{"formula": "gaseous Zr(OMe)4(NHMe2)⁺", "case": "doublet, in loosely held pieces, cation of: (dimethylamine)tetramethoxozirconium", "xc": "ωB97X-D3(BJ)", "remark": "DFT may falsely share the charge between the ion's pieces", "shortest Zr-O distance [Å]": 1.904, "Zr-N distance [Å]": 3.654}